Simulation summary

PaS4I (P21/m)
functional: r2SCAN+rVV10
volume: 30 Å³/atom